Formula; Space group; Method; Result
SrPbTeO6; P-31c; r2SCAN shifted to the HSE06 gap; "refractive index at long wavelengths 1.89; electronic permittivity 3.59; refractive index at 589 nm 1.94; birefringence at long wavelengths 0.095; birefringence at 589 nm 0.105; Abbe number 25"
RbGdMgSe3; Cmcm; r2SCAN+rVV10 shifted to the HSE06 gap; "refractive index at long wavelengths 2.19; electronic permittivity 4.79; refractive index at 589 nm 2.30; birefringence at long wavelengths 0.109; birefringence at 589 nm 0.142; Abbe number 14"
Zn2SnGeAs4; I-4; r2SCAN shifted to the HSE06 gap; "refractive index at long wavelengths 3.51; electronic permittivity 12.3; refractive index at 589 nm 4.47; birefringence at long wavelengths 0.005; birefringence at 589 nm 0.076; onset of direct absorption at 1 per μm 0.93 eV"
Ca2LaCu2GaO7; Ima2; r2SCAN shifted to the HSE06 gap; "refractive index at long wavelengths 2.16; electronic permittivity 4.65; refractive index at 589 nm 2.30; birefringence at long wavelengths 0.328; birefringence at 589 nm 0.461; Abbe number 8.2"
C7H15NaO7Te; P21; r2SCAN+rVV10 shifted to the HSE06 gap; "refractive index at long wavelengths 1.72; electronic permittivity 2.96; refractive index at 589 nm 1.76; birefringence at long wavelengths 0.054; birefringence at 589 nm 0.056; Abbe number 27"
Na3Rh3SnO8; R-3m; r2SCAN shifted to the HSE06 gap; "refractive index at long wavelengths 2.15; electronic permittivity 4.64; refractive index at 589 nm 2.24; birefringence at long wavelengths 0.283; birefringence at 589 nm 0.329; Abbe number 17"
CsNa2BO3; Pmmn; r2SCAN shifted to the HSE06 gap; "refractive index at long wavelengths 1.65; electronic permittivity 2.72; refractive index at 589 nm 1.67; birefringence at long wavelengths 0.020; birefringence at 589 nm 0.021; Abbe number 53"
InTaF6; P1; r2SCAN shifted to the HSE06 gap; "refractive index at long wavelengths 1.68; electronic permittivity 2.82; refractive index at 589 nm 1.71; birefringence at long wavelengths 0.027; birefringence at 589 nm 0.031; Abbe number 30"